Simulation summary

Pd3S8 in R-3, Se substituting for S (4-fold site), 1 in 24 by PBEsol → substitution energy 0.22 eV
La4RuZn2 in C2/m, Pd substituting for Ru, 1 in 4 by HSE06 (remark: doubtful: it includes the strain energy of another functional's geometry) → substitution energy -0.57 eV
chalcopyrite CuBS2, Ga-for-B substitution (Ga_B), 1 out of 10 by HSE06 (remark: doubtful: it includes the strain energy of another functional's geometry) → substitution energy -0.59 eV
L10 CoPt in P4/mmm, Zr substituting for Co, 1 in 16 by r2SCAN → substitution energy -2.36 eV
Ta4Al3 in P6/mmm, V substituting for Ta (8-fold site), 1 in 16 by PBEsol → substitution energy -0.03 eV
hafnium diboride in P-3m1, Sn-for-Hf substitution (Sn_Hf), 1 out of 18 by r2SCAN+SOC (remark: doubtful: it includes the strain energy of another functional's geometry) → substitution energy 7.44 eV
Sc7GaN8 in C2/m, O substituting for N (site 2 of 4), 1 in 24 by r2SCAN → substitution energy -3.21 eV
TiCu3S4 in P-43m, Se substituting for S, 1 in 16 by PBEsol → substitution energy 0.25 eV